First-principles data

Compound	Symmetry	System	Method	Remark	Isotropic part of the nitrogen-14 hyperfine tensor [MHz]	Nitrogen-14 anisotropic hyperfine parameter (A∥ − a)/2 [MHz]
wurtzite AlN	P63mc	Mg on Al's site next to a vacancy of Al, charge 0, spin 1, about Cs symmetry, nucleus: N with 3 Al at 1.89 to 1.90 Å, with the most spin	r2SCAN on HSE06 geometries	the ground state is unsure; may be spin-contaminated; in a test radical the isotropic part was over 25% off the all-electron value	24.7	18.7